Calculated properties

Task: estimate the PBEsol+DMFT result for δ-Al3Ni2.
Answer: largest persistent d-electron local moment in the paramagnet 0.028 μB, maximum equal-time d-shell moment 0.939 μB and mass enhancement m*/m 1.100